1. B2 TiOs in Pm-3m: r²SCAN colour CIELAB (L*) 83, colour CIELAB (a*) -4, colour CIELAB (b*) 1, colour CIELAB (C*) 4